DFT results

compound & system & method & remark & log10 of the forward rate constant in s⁻¹ at 200 °C & log10 of the forward rate constant in s⁻¹ at 300 °C & log10 of the forward rate constant in s⁻¹ at 400 °C & base-10 logarithm of the per-site reverse rate constant in s⁻¹ at 300 °C and unit coverages \\
\hline
N$_2$_ad → 2 N_ad on Mo(110) with a preadsorbed F layer of 10.7 atoms nm⁻² & 1.12 nm² of surface per periodic cell & harmonic transition-state theory on rev-vdW-DF2 & this method missed its lab check on clean surfaces' barriers; the layer rearranges into a higher form than its reference, and a lower one may exist; the layer has a lower arrangement that the search missed & 4.9 & 6.4 & 7.4 & -10.4 \\
CH$_3$NC(CH$_3$)(O)NCH$_3$* → Me-amd* + O* on the Ru(0001) surface & Me-amd: N,N'-dimethylacetamidinate & harmonic transition-state theory on RPBE//rev-vdW-DF2 & - & 9.5 & 10.2 & 10.7 & -3.3 \\